{"compound": "CuPdHf4", "space_group": "Cmmm, no. 65", "system": "Zn substituting for Cu (ZnCu), 1/6 substitution", "method": "r2SCAN+rVV10", "electronic density of states near the Fermi level (within about 0.4 eV) [states/eV per atom]": 0.582}
{"compound": "Ga2CuRh4Y", "space_group": "P4/mmm, no. 123", "system": "neutral Y vacancy (VY), simulation box of 32 atoms", "method": "r2SCAN meta-GGA", "electronic density of states near the Fermi level (within about 0.4 eV) [states/eV per atom]": 0.633}